Within LDA, Ca₃Ga (#225) (under 4 GPa pressure) is found to have a D(E) averaged from about 0.2 eV below to about 0.2 eV above EF of 0.732 states/eV per atom and an average band velocity magnitude at EF of 3.498 10⁵ m/s.
ruthenium(IV) oxide (#136) (under 4.5 GPa pressure) was studied in GGA-PBE, where its cell length a equals 4.493 Å, its cell parameter along the c axis equals 3.111 Å, its volumetric mass density equals 7.037 g/cc, its mean distance to the closest neighbouring atom equals 1.943 Å, its shortest O–X distance (X in the first shell) equals 1.943 Å and its longest O–X distance (X = first-shell neighbor) equals 1.986 Å. As measured, RuO2 (tetragonal, P42/mnm) at ambient pressure has a = 4.51, c = 3.11 Å and a density of 6970 kg/m³ (298 K).